The etch step (*O)Si(CH3)3 + HCl(g) → *OH + SiCl(CH3)3(g) (HCl breaking the last Si-O back bond) on α-cristobalite SiO2(101) with 2.4 -OSi(CH3)3 nm⁻² and 2.4 OH nm⁻² (1.63 nm² cell) was studied in ωB97M-V//r2SCAN+rVV10 (remark: not checked against measurements), where its adsorption energy before reaction (negative if bound) equals -0.44 eV, its ΔEr from isolated reactants to desorbed products equals 0.11 eV, its energy of reaction from the isolated reactants to the adsorbed products, without desorption equals -0.41 eV and its desorption energy of the volatile product equals 0.52 eV. The reaction P(SiH3)3(g) + Cl* → P(SiH3)2* + SiH3Cl(g) (exchange with a surface group; the two bonds swap partners) at a surface Si atom on chlorine-covered silicon (110) surface (1.25 nm² cell) was studied in ωB97M-V//r2SCAN+rVV10 (remark: not checked against measurements; includes the strain of a crowded layer), where its adsorption energy before reaction (negative if bound) equals -0.47 eV, its reaction energy after desorption of the gaseous product, relative to the separated reactants equals 0.39 eV, its energy of reaction from isolated reactants to adsorbed products, before any product desorbs equals 0.14 eV and its desorption energy of the gas-phase product equals 0.25 eV.